{"formula": "HfZr2S2Se4", "sg": "P3m1", "case": "at 6 GPa", "xc": "r²SCAN+D3(BJ)", "a [Å]": 3.640, "c lattice constant [Å]": 17.01, "theoretical density [g/cm³]": 6.302, "average nearest-neighbor distance [Å]": 2.590, "min. Zr–1NN distance [Å]": 2.528, "first-shell Zr bond distance (max.) [Å]": 2.655}